Formula & Symmetry & System & Functional & Remark & Result \\
\hline
a-InGaZnO (In:Ga:Zn = 3:1:2) & - & O atom (bonded to 3 In at 2.11 to 2.15 Å), defect-free, quenched sample 4 & r²SCAN with semicore states & such values missed their lab check; a learned potential made the glass & ¹⁷O quadrupolar coupling constant C_Q 5.21 MHz \\
the gas-phase reaction Mo(MeCp)(CO)(NO) + SiH3OH → MoH(OSiH3)(MeCp)(CO)(NO) & - & second reactant: a molecular model of a lone silanol, in its smallest model; surface modeled: silica & ωB97M-V//ωB97X-D3(BJ) & - & Eckart tunnelling correction κ for the highest-energy TS at 100 °C 1; Eckart tunnelling correction κ for the highest-energy TS at 200 °C 1; Eckart tunnelling correction κ for the highest-energy TS at 300 °C 1; Eckart tunnelling correction κ for the highest-energy TS at 400 °C 1 \\
one Hf atom on free-standing graphene with a divacancy whose 4 rim atoms each carry one H & - & - & rev-vdW-DF2 on r²SCAN+rVV10 geometries & not checked against measurements; leaving the opening costs more; a lower state that displaces an atom of the sheet isn't counted & penetration barrier through the sheet from the most stable site 1.45 eV \\
AlN & - & N-on-Al antisite defect, charge -3, spin 1/2, about C1 symmetry, nucleus: N with 1 N at 1.34 Å and 2 Al at 1.81 Å, 1.34 Å from the atom with the most spin & DD-PBE0 on HSE06 geometries & - & isotropic ¹⁴N hfcc 12.3 MHz; axial part b of the ¹⁴N hyperfine interaction (A∥ = a$_{iso}$ + 2b) 21.0 MHz; ¹⁴N nuclear quadrupole coupling constant -3.77 MHz; spin-up minus spin-down electron count in the atom's Voronoi cell 0.403 electrons \\
WC-type MoP & - & - & RPBE & not checked against measurements & aa component of the squared intraband plasma frequency, (ħω_p,aa)² 25.2 eV²; c-axis Drude plasma energy squared 34.3 eV² \\
amorphous In-Ga-Zn oxide (In:Ga:Zn = 1:2:1) & - & O atom (bonded to 3 In and 1 Zn; 2.78 Å from the defect) at interstitial H (charge -1; as a hydroxyl; nearest metals In at 2.5 Å, In at 2.6 Å, In at 2.6 Å, Ga at 2.9 Å and In at 3.0 Å) & LAK on r²SCAN geometries & such values missed their lab check; a learned potential made the glass; it may ionize in a larger cell; metals trap two of the electrons, and in HSE06 such forms are almost never as stable as charge +1; includes a lasting rearrangement of the glass & ¹⁷O quadrupolar coupling constant C_Q 2.10 MHz \\
a-InGaZnO (In:Ga:Zn = 5:1:3) & - & O atom (bonded to 3 In and 1 Zn; 3.47 Å from the defect) at interstitial H (charge +1; as a hydroxyl; nearest metals In at 2.3 Å, In at 2.5 Å, In at 2.6 Å, Ga at 2.6 Å and In at 3.2 Å) & LAK on r²SCAN geometries & such values missed their lab check; a learned potential made the glass; the sign means little, as η is near 1 & ¹⁷O quadrupolar coupling constant C_Q 1.47 MHz \\
clean Ru(0001) surface & - & Cl atom (bonded to 3 Ru of the surface) of reacted SiCl2 (split into ClSi (on Ru) and Cl (on Ru)), coverage 0.99 per nm² & r²SCAN+rVV10 & other products may be lower & length of the shortest bond from chlorine to surface ruthenium 2.45 Å; longest adsorbate–surface Cl–Ru bond 2.50 Å; perpendicular height above the outermost heavy atom of the adsorbate-free substrate 1.9 Å \\
N on Se's site beside N on Se's site in the same plane in free-standing monolayer 2H-WSe2 & - & - & dielectric-dependent range-separated hybrid r²SCAN & such values missed their lab check & (0/−1) thermodynamic transition level above the valence band edge 1.25 eV; (0/−1) thermodynamic transition level below the conduction band edge 1.33 eV; (0/-1) charge transition level relative to the vacuum level -4.52 eV; (−1/−2) thermodynamic transition level above the valence band edge 2.18 eV; (−1/−2) thermodynamic transition level below the conduction band edge 0.39 eV; (-1/-2) charge transition level relative to the vacuum level -3.58 eV \\
gas-phase reaction Sn(iPr)(NMe2)3 + NH3 → Sn(iPr)(NH2)(NMe2)2 + HNMe2 & - & - & ωB97M-V//PBE0-D3(BJ) & not checked against measurements; the barrier from the reactants' complex may be much higher & single-step enthalpy of the transition state relative to separated reactants at 298 K 48.0 kJ/mol; ΔG‡ (298 K, 1 bar), one step, relative to separated reactants 97 kJ/mol; ΔG‡ (500 K, 1 bar), one step, relative to separated reactants 128 kJ/mol; ΔG‡ (700 K, 1 bar), one step, relative to separated reactants 158 kJ/mol \\
hydroxylated hexagonal La2O3(0001), with 10.0 OH per nm² & - & reaction O-H* + ZrCp(NMe2)3 → O-Zr(C5H5)(NMe2)2* + HNMe2 (first ligand exchange), 1.20 nm² cell & transition-state theory on r²SCAN+rVV10 & this method missed its lab check on barriers & log10[k(100 °C)/s⁻¹], starting from the adsorbed state 9.9; log10[k(200 °C)/s⁻¹], starting from the adsorbed state 10.4; log10[k(300 °C)/s⁻¹], starting from the adsorbed state 10.7; log10[k(400 °C)/s⁻¹], starting from the adsorbed state 10.9 \\
Si dangling bond back-bonded to three C atoms near the SiO$_{2}$/4H-SiC(1$\bar{1}$00) interface & - & 0.3 Å into the 4H-SiC from interface 2, total charge 0, reaction: Si• + H2 → Si-H + H & r²SCAN+rVV10 & one path at one site in one model; the end was held apart, and is no minimum; the same calculation in HSE06 missed its lab check & reaction energy 0.74 eV \\
CH$_{3}$CCC(CH$_{3}$)O on the Al/Ni-terminated (110) surface of NiAl & - & - & rev-vdW-DF2 & this method missed its lab check on binding energies & Gibbs adsorption energy within the harmonic approximation at 200 °C and 10 Pa -1.13 eV; Gibbs adsorption energy within the harmonic approximation at 300 °C and 10 Pa -0.82 eV; Gibbs adsorption energy within the harmonic approximation at 400 °C and 10 Pa -0.50 eV \\
rutile GeO2 & P42/mnm & Zn on Ge's site, charge -2, atom: O with 2 Ge at 1.81 Å and 1 Zn at 2.00 Å, 2.0 Å from the defect & HSE06 ΔSCF on r²SCAN geometries & such values missed their lab check & binding-energy shift of the O 1s photoemission peak from its position in the defect-free material -1.57 eV \\
bare Co(0001) & - & ordered monolayer of the sulfonic acid C18H38O3S (R-SO3H → RSO3* + ½ H2, R = octadecyl), 4.76 molecules per nm², 1 per cell & r²SCAN+rVV10 on rev-vdW-DF2 geometries & not checked against measurements; uncertain by about 0.2 μB & ΔM$_{spin}$ of the FM slab upon adsorption 0.3 μB per molecule \\
reaction RhCp(CO)2(g) + 23/6 O3(g) → Rh(s) + 2/3 CpH(g) + 5/3 CO2(g) + 2 CO(g) + 23/6 O2(g) + 1/2 H2O(g) & - & - & CCSD(T) with measured sublimation enthalpies & - & 298 K reaction enthalpy -13.52 eV \\
a-InGaZnO (In:Ga:Zn = 2:1:1) & - & In atom (bonded to 6 O at 2.10 to 2.23 Å), defect-free, quenched sample 4 & LAK on r²SCAN geometries & such values missed their lab check, which had only other elements; a learned potential made the glass; the sign means little, as η is near 1 & ¹¹⁵In quadrupolar coupling constant C_Q -102 MHz \\
low-density amorphous InGaZnO$_{4}$ (4.75 g/cm³) & - & O atom (bonded to 1 Ga and 2 Zn; to 1 In, 1 Ga and 1 Zn without the defect; 2.50 Å from the defect) at interstitial H (charge -1; as a hydroxyl; nearest metals Zn at 2.4 Å, In at 2.6 Å, In at 2.6 Å, In at 2.9 Å and Zn at 3.2 Å) & HSE06 on r²SCAN geometries & such values missed their lab check; a learned potential made the glass; it may ionize in a larger cell; metals trap two of the electrons, and in HSE06 such forms are almost never as stable as charge +1 & ¹⁷O quadrupolar coupling constant C_Q 4.50 MHz \\
amorphous InZnO_x (In/Zn = 5/1) & - & O atom (bonded to 3 In and 1 Zn; 3.51 Å from the defect) at interstitial H (charge +1; as a hydroxyl; nearest metals Zn at 2.6 Å, In at 2.7 Å, Zn at 2.8 Å, In at 2.9 Å and In at 3.2 Å) & HSE06 on r²SCAN geometries & such values missed their lab check; a learned potential made the glass & ¹⁷O quadrupolar coupling constant C_Q -2.10 MHz \\
C2H2 adsorbed on Si-terminated NiSi2(111) & - & - & detailed balance with unit sticking on optB88-vdW//rev-vdW-DF2 & the same calculation in rev-vdW-DF2 missed its lab check on binding energies & log10 k$_{des}$(200 °C) in s⁻¹ -1.7; log10 k$_{des}$(300 °C) in s⁻¹ 1.6; log10 k$_{des}$(400 °C) in s⁻¹ 3.9 \\
H-free a-SiO_xC_y with 9 at.% C (cell composition Si$_{42}$C$_{10}$O$_{64}$) & - & reaction Si-C + H2O → Si-OH + H-C of one molecule with one Si-C bond, at one 1.98 Å bond picked for a low product, with the attacked Si bonded to 3 O and 1 C, and the leaving C to 4 Si at angles of 108°, 108° and 120° to the bond & r²SCAN+rVV10 & the glass is a bond-switching model; other bonds change too & ZPE(pre-reaction complex) − ZPE(free molecule) − ZPE(empty glass) 0.15 eV \\
Ga$_{0.75}$Sc$_{0.25}$N with 16.7% cation-site Gd doping in the layered-hexagonal (h-BN-type) phase, layers held planar & - & stress-free, one quasi-random Ga28Sc12Gd8N48 cell & r²SCAN+rVV10 & - & unit-cell volume per cation site 25.35 Å³; c/a ratio 1.324 \\
step in which adsorbed WOCl$_{4}$ and adsorbed SiH$_{3}$ react to give adsorbed WOCl$_{3}$ and adsorbed SiH$_{3}$Cl on Si-terminated tetragonal WSi$_{2}$(112) & - & - & optB88-vdW//rev-vdW-DF2 & the same calculation in rev-vdW-DF2 missed its lab check; further bonds break past the saddle & ΔE‡ from the separately adsorbed reactants 1.20 eV \\
BN & F-43m & C on B's site, charge +1, no free-carrier scattering, 1e20 defects/cm³ & PBEsol (partly with r²SCAN force constants) + T-matrix and Boltzmann transport & the same calculation in r2SCAN missed its lab check on dopants that give free carriers; the defect's scattering is probably a little low & κ$_{L}$ (300 K, defect IFC perturbation only) 819 W m-1 K-1 \\